Calculated properties

When SnSi5Ge6 (space group C2, #5) is calculated with r2SCAN meta-GGA, the mean atomic volume is 22.4 Å3/atom.
When Zn3HgCdS5 (space group R3m, #160) is calculated with DFT (PBEsol), the average electron effective mass is 0.11 m0.
When Zr3O (space group P6322) (+1% biaxial strain in the (10-10) plane) is calculated with DFT (PBE) (remark: doubtful: the average over energy may be far from the value at the Fermi level itself, and can even change the other way), the DOS within ~0.2 eV of EF is 0.715 states/eV per atom.
When Ag4Ni (space group C2/m, #12) is calculated with DFT (PBE) (remark: doubtful: it includes the strain energy of another functional's geometry), the formation energy is 0.16 eV per atom.
We ran r2SCAN meta-GGA on a sheet of SnO (-0.5% uniaxial strain along a shortest lattice vector) and found that its E_vac − E_VBM is 5.78 eV.
We ran DFT (PBEsol) on ZnPbS2 (space group Cm, #8) and found that its shortest Zn–neighbor distance in the first coordination shell is 2.236 Å and its distance from Zn to its farthest first-shell neighbor is 2.266 Å.
When magnesium chromate (space group Cmcm, #63) (+2% [001] uniaxial strain, lateral dimensions fixed) is calculated with DFT (PBEsol), the average electron effective mass is 2.65 m0.
When cadmium metastannate (space group R32, #155) is calculated with r²SCAN+rVV10 (remark: doubtful), the directional harmonic mean hole mass ⟨1/mh*⟩⁻¹ is 1.649 m0.
When GeSi15 (space group P3m1, #156) (+2.4% [0001]/[11-20] shear strain) is calculated with DFT (PBEsol), the strain energy Es is 1.695 meV atom⁻¹ and the shear stress is 1.120 GPa.
We ran DFT (PBEsol) on TiZrCa2O6 (space group I4/m, #87) and found that its theoretical density is 4.350 g/cm^3, its average distance from each atom to its closest neighbor is 2.058 Å, its lattice constant a is 5.488 Å, its c lattice constant is 7.990 Å and its average distance from the Ca site to its 12 nearest neighbors is 2.790 Å.
We ran r2SCAN meta-GGA on SnGeN2 (space group Ima2, #46) (+1.5% (010) biaxial strain) and found that its computed bandgap is 1.02 eV.
When Cu7InO4 (space group P2/m, #10) (under uniaxial strain of +1.5% in the [001] direction) is calculated with DFT (PBE) (remark: doubtful: the gap is so narrow that the bands may be inverted), the directional harmonic mean hole mass ⟨1/mh*⟩⁻¹ is 0.954 m0.